DFT results

SiTe4O4F20 (I-4), scheme: MBD, parts: molecules
functional: HSE06+TS (on r2SCAN+rVV10's structures)
lattice energy from HSE06 with the Tkatchenko–Scheffler dispersion correction: 68.5 kJ mol⁻¹